Calculated properties

ωB97M-V/SMD//B3LYP-D4 with no outer waters run on [TiO(C₄H₂O₄)(H₂O)₃](aq), distorted octahedral, singlet, ligand bound by 2 carboxyl O; ligand, in any protonation state: maleate finished: Wiberg bond index (WBI) for Ti–O(carboxyl) = 0.55, Wiberg index of the titanium–oxo bond = 2.00, minimum titanium–water Wiberg bond index = 0.12, largest Wiberg index between titanium and any aqua ligand = 0.33